InIr2La6 in C2/m
functional: r2SCAN
color coordinate L*: 79
redness (a*): 1
CIELAB yellow-blue coordinate b*: 3
CIELAB chroma: 3

Ag2Rb2Se4Ti in C222
functional: HSE06
theoretical min. direct gap: 2.45 eV
theoretical E_gap with SO coupling: 2.10 eV

InP2RbS7 in C2
functional: r2SCAN+rVV10
3p-projected electron count per S site in the occupied bands: 4.6
S 3p-band center vs. VBM (occupied states): -2.28 eV

Ge2La5Rh in Pbam
functional: r2SCAN
bulk modulus: 53 GPa

Cl6K2Pu in P-1
functional: r2SCAN+rVV10
m(Pu): 3.85 Bohr magnetons

Ru2Si2Tm in I4/mmm, recoil-free γ-ray resonance absorption by ruthenium-99
functional: r2SCAN
Ru isomer shift δ (vs. Ru metal): -0.28 mm/s
Ru quadrupole coupling constant: 0.49 mm/s
V_zz(Ru): 6.31 ×10²¹ V/m²
η_Q(Ru): 0.00

Al2CuLa3O9 in P-3m1
functional: r2SCAN shifted to the HSE06 gap
theoretical excess of the optical onset over the energy gap: 0.30 eV
optical absorption edge at 10 μm⁻¹ (direct transitions only): 3.03 eV
α_direct at λ = 589 nm: 0.00 per μm
ideal solar cell efficiency for a 0.5 μm thick absorber with direct absorption only: 7.2 %

magnesium aluminium oxide in P3m1
functional: r2SCAN
E_above_hull: 9 meV atom⁻¹
cohesive energy per atom: 6.14 eV per atom
crystal density: 3.58 g/cm³
experiment: MgAl2O4 (Fd-3m): cohesive energy 6.101 eV per atom; MgAl2O4 (spinel, Fd-3m): density 3.55 g/cm³